Q: What does r2SCAN with half a core hole give for an O atom (neighbours In at 2.18 Å (which has 5 O), In at 2.26 Å (6 O), In at 2.27 Å (5 O), In at 2.31 Å (6 O)) in amorphous indium gallium oxide with an atomic In:Ga ratio of 3:1 (defect-free, quenched sample 2, 1 eV broadening, energy scale calibrated to ZnO's measured peak) (remark: not checked against measurements; a learned potential made the glass)?
A: The O K-edge XANES peak height (absolute cross section, peak 1 of 3) is 1.15 Mb, the O K-edge absorption cross section at the 2nd of 3 peaks is 1.14 Mb and the O K-edge XANES peak cross-section (peak 3 of 3) is 0.41 Mb.